At the r2SCAN meta-GGA level, SrK2P4O12 (space group I-4) shows an elastic constant (C11) of 66.3 GPa, an elastic constant (C12) of 5.0 GPa, an elastic constant (C13) of 12.2 GPa, an elastic constant (C33) of 64.6 GPa, an elastic constant (C44) of 21.4 GPa and an elastic constant (C66) of 20.4 GPa.
According to r2SCAN+SOC, ordered In0.5Al0.5Sb (space group I-42d) (remark: The undoped crystal's own electrons and holes change the coefficient by 10 μV/K or more up to 10¹⁸ per cm³ at 900 K, and the second set's often at heavier doping and lower temperature too. Those values hang on the gap, and on giving electrons and holes the same relaxation time. r2SCAN usually makes a gap too narrow. HSE06 gives these bands a gap of 1.15 eV) has a undoped Seebeck coefficient (a, 600 K) of -436 μV/K, a undoped Seebeck coefficient (a, 900 K) of -305 μV/K, a undoped Seebeck coefficient (c, 600 K) of -371 μV/K and a undoped Seebeck coefficient (c, 900 K) of -232 μV/K.
At the HSE06 hybrid DFT level, barium metavanadate (space group C222) shows an electronic permittivity of 3.42, a refractive index of 1.85, a birefringence of 0.078, a reflectance below the gap of 0.089 and an electronic polarisability of 15.1 Å³ per formula unit.
According to r2SCAN meta-GGA, Y4SrSi3O13 (space group P6_3) has a strongest Raman line of 860 cm-1, a strongest Raman line percent of area of 18, a strongest Raman line efficiency of 32 ×10⁻⁹ per cm per sr, a total Raman efficiency of 180 ×10⁻⁹ per cm per sr and a mean electronic permittivity of 3.39.
At the r2SCAN meta-GGA level, Ag2CuPO4 (space group P1) (remark: signs depend on the cell's orientation) shows a second-harmonic coefficient (d12) of -18.8 pm/V, a second-harmonic coefficient (d13) of -12.2 pm/V, a second-harmonic coefficient (d32) of -8.39 pm/V and a second-harmonic coefficient (d14) of 5.10 pm/V.
At the r2SCAN meta-GGA level, fluorite-type gold dialuminide shows a mean linear thermal expansion (1000 K) of 11.2 ppm/K and a mean linear thermal expansion (1300 K) of 11.3 ppm/K.
At the r2SCAN and PBEsol+U level, Zn4MnSe5 (space group Cm) (remark: signs depend on the cell's orientation) shows a piezoelectric strain coefficient (d31) of 0.0 pC/N, a piezoelectric strain coefficient (d32) of 0.1 pC/N, a piezoelectric strain coefficient (d33) of -0.1 pC/N and a piezoelectric strain coefficient (d35) of -0.7 pC/N.
At the r2SCAN meta-GGA level, BiY3O3 (space group C2/m) shows a rms displacement at 298 K (Y, a) of 0.079 Å, a rms displacement at 298 K (Y, b) of 0.071 Å, a rms displacement at 298 K (Y, c) of 0.085 Å, a rms displacement at 298 K (Bi, a) of 0.081 Å, a rms displacement at 298 K (Bi, b) of 0.081 Å and a rms displacement at 298 K (Bi, c) of 0.085 Å.
At the r2SCAN meta-GGA level, Sr3N2 (space group R-3) (at 300 K) shows a cubic forces at classical thermal displacements percent of harmonic of 18, a four phonon percent of heat carrying phonons scattering of 5 and a tunnelling percent of conductivity of 8.
At the HSE06+SOC level, p-type carriers in Be3ZnSe4 (space group P-43m) shows a Seebeck coefficient at 600 K (doping 1e+18 per cm³) of 602 μV/K, a Seebeck coefficient at 600 K (doping 1e+19 per cm³) of 405 μV/K, a Seebeck coefficient at 600 K (doping 1e+20 per cm³) of 218 μV/K and a Seebeck coefficient at 600 K (doping 1e+21 per cm³) of 85 μV/K.
According to r2SCAN+rVV10, monoclinic K2TeBr6 (space group P21/c) has a highest phonon frequency of 223 cm-1, a highest longitudinal phonon frequency at gamma of 223 cm-1, a mean phonon frequency of 95 cm-1, a Debye temperature of the mean phonon frequency of 183 K, a widest phonon gap of 20 cm-1 and a zero point energy of 17.8 meV/atom.
According to r2SCAN meta-GGA, Er2OS2 (space group P21/c) has a rms displacement along one axis at 0 K (Er) of 0.032 Å, a rms displacement along one axis at 0 K (O) of 0.052 Å and a rms displacement along one axis at 0 K (S) of 0.050 Å.